Simulation summary

Compound  Symmetry  Theory  Density of states within about 0.2 eV of the Fermi level [states/eV per atom]  Shear modulus (Hill average) [GPa]  Young's modulus (Hill average) [GPa]  Poisson's ratio (Hill average)  Longitudinal speed of sound in a polycrystal [km/s]  Transverse speed of sound in a polycrystal [km/s]
NbV2Ga2  C2/m  GGA-PBEsol  0.579  70.32  184.5  0.312  5.818  3.042